| Crystal | Symmetry | System | Functional | Partial charge on lithium from Bader analysis [e] | Minimum Li-C distance [Å] | Length increase ΔL perpendicular to the sheet [Å] |
|---|---|---|---|---|---|---|
| cubic carbon | Fd-3m | cleavage along a (111) plane decorated with Li interstitials, Li in the uncleaved crystal, Li areal density 4.56 nm⁻², i.e. 1 per 4 primitive 2D cells, uncharged cell, interlayer spacing 1.54 Å at the cut | r2SCAN | 0.80 | 1.64 | 0.24 |